1. La₅IrGa₂ (Pbam): HSE06 (remark: doubtful: it includes the strain energy of another functional's geometry) E_f -0.62 eV per atom
2. NbNiAs (Pnma), (001) surface, 3.6 Å film: PBEsol+DMFT largest paramagnetic-state d-shell local moment at long times 0.161 μ_B, maximum instantaneous local moment of a d shell 1.742 μ_B, quasiparticle mass enhancement 1.275
3. FeZn₂Al₆ (P6̄2m), neutral Zn-site vacancy, 27-atom simulation cell, with respect to the elemental phases: LDA (remark: doubtful: it includes the strain energy of another functional's geometry) formation energy E_f 1.17 eV
4. Na2SnF6 (P42/mnm), neutral F interstitial, 36-atom cell, from the pure elements: PBEsol+D3(BJ) (remark: doubtful: it includes the strain energy of another functional's geometry) formation energy E_f 0.32 eV
5. Zr₆CN (P3̄1c), neutral N-site vacancy, 32-atom simulation cell, with respect to the elemental phases: PBEsol formation energy E_f 4.17 eV
6. Ca5Ag2Cd (Fmmm), Hg substituting for Ag, 1 in 8: HSE06 average DOS within approximately ±0.4 eV of the Fermi level 0.583 states/eV per atom
7. TaRu₂Rh (P4/mmm), neutral antisite Rh on the Ta sublattice, calculated in a cell of 32 atoms: rev-vdW-DF2 average DOS within approximately ±0.4 eV of the Fermi level 0.965 states/eV per atom
8. Au₂Ag₃ (Fdd2), (100) surface plane, film 9.7 angstroms in thickness: HSE06 (remark: doubtful) average DOS within approximately ±0.2 eV of the Fermi level 0.219 states/eV per atom
9. Hf₃PtS₈ (P2/m): TASK electron effective mass 0.81 m_0
10. AlB3P2As2 (P3m1), Se substituting for P (site 1 of 2), 1 in 8: r²SCAN average DOS within approximately ±0.4 eV of the Fermi level 0.142 states/eV per atom
11. Zr₅C₄N (Immm), (010) surface plane, film 9.3 angstroms in thickness: SG4 (remark: doubtful: it includes the strain energy of another functional's geometry) surface formation energy 1.82 J m⁻²
12. Ti₃AuAl₂ (P4/mmm), neutral antisite Al on the Au sublattice, calculated in a cell of 24 atoms: r²SCAN mean radial shift ⟨Δr⟩ of the defect's first neighbours (negative if inward) -0.005 angstrom, displacement d_max of the most displaced host atom 0.010 angstrom
13. Ti₃In (Pm3̄n), neutral In-site vacancy, calculated in a cell of 32 atoms: HISS average DOS within approximately ±0.4 eV of the Fermi level 0.940 states/eV per atom
14. VCrMnGe (F-43m): r2SCAN+rVV10 (remark: doubtful) net spin moment 0.50 μB/atom
15. scheelite-type yttrium vanadate, (101) surface plane, film 13.7 angstroms in thickness: PET-OMat-S (machine-learned potential) surface formation energy 0.87 J m⁻²
16. Ir2InO6 (P-31m), (11-20) surface, 7.7 Å film: HSE06 (remark: doubtful: the cells may differ in a second way, such as a distortion that only some of them made, so their differences needn't come from the stated change) net spin moment 0.19 μB/atom
17. Sr₂O₅I (C2), (001) surface plane, film 16.9 angstroms in thickness: vdW-DF2 E_vac − E_F 3.55 eV
18. TiV7 (R-3m), Ta substituting for Ti, 1 in 4: PBEsol lattice parameter a 8.464 angstrom, unit-cell edge length c 10.37 angstrom, average distance from the dopant site to its 14 nearest neighbors 2.801 angstrom, change in average atomic volume 0.450 %
19. ramsdellite titanium(IV) oxide (Pnma), substitutional W on the Ti site, substituted fraction x = 1/8: WC (remark: doubtful: the moment doesn't fit the electron count, so bands are partly filled on this k-mesh) total spin magnetic moment of the cell 1.823 μ_B, largest atomic spin magnetic moment 0.726 μ_B
20. HfIn₂ (Cmmm): PBEsol K_0 96 GPa
21. NaCd₄As₃ (R3̄m), (112̄0) surface plane, film 6.7 angstroms in thickness: SOGGA E_vac − E_F 4.50 eV
22. NbFeP (Pnma), (010) surface plane, film 3.6 angstroms in thickness: PBEsol+SOC surface formation energy 2.92 J m⁻²
23. Rh7Co2 (P-31m): r²SCAN (remark: not the ground state) lattice parameter a 4.608 angstrom, unit-cell edge length c 6.518 angstrom, theoretical density 11.61 g/cc, mean nearest-neighbor separation 2.622 angstrom, smallest interatomic separation 2.621 angstrom
24. InSbS3 (C2/m), sheet, 2 layers: HISS CBM depth below vacuum 4.41 eV
25. Ti₂CoAl (I4/mmm), neutral Al-site vacancy, calculated in a cell of 32 atoms: PBEsol average DOS within approximately ±0.4 eV of the Fermi level 1.082 states/eV per atom, degree of spin polarisation around E_F 3.93 %, total spin magnetic moment of the cell 1.58 μ_B, largest atomic spin magnetic moment 0.412 μ_B
26. MgPd₂Ag (P4/mmm): r²SCAN lattice parameter a 4.152 angstrom, unit-cell edge length c 3.668 angstrom
27. Ni₈In₂P (P4/mmm): SG4 average DOS within approximately ±0.4 eV of the Fermi level 0.857 states/eV per atom
28. Sr₃CoRuO₆ (R3̄c), substitutional Ta on the Ru site, substituted fraction x = 1/4: r2SCAN+rVV10 substitution energy E_sub -6.25 eV
29. In5GaP6 (C2), (100) surface, 18.5 Å film: r²SCAN CBM depth below vacuum 3.97 eV
30. Heusler TiPd2Sn (Fm-3m), Co substituting for Pd, 1 in 16: PBEsol average DOS within approximately ±0.4 eV of the Fermi level 0.628 states/eV per atom
31. K₇NaO₄ (Imm2): r²SCAN E_f -1.14 eV per atom
32. MgCr2O4 (I41/amd), Cd substituting for Cr, 1 in 8: PBEsol lattice parameter a 5.968 angstrom, unit-cell edge length c 8.257 angstrom, average distance from the dopant site to its 6 nearest neighbors 2.242 angstrom, change in average atomic volume 3.166 %